Computed values

Q: What does AM05 give for monoclinic NiRu (P2/m)?
A: The volume is 11.9 Å³/atom.

Q: What does MACE-MPA-0 (machine-learned potential) give for monoclinic ZnMnTe2 (Cm)?
A: The volume is 31.4 Å³/atom.